Simulation summary

We ran HSE06 on monoclinic Y₂OsNiGe₄ (Pm) (remark: doubtful: this method may have relaxed the cell to another structure than the given one) and found that its DOS within ~0.4 eV of E_F is 0.366 states/eV per atom.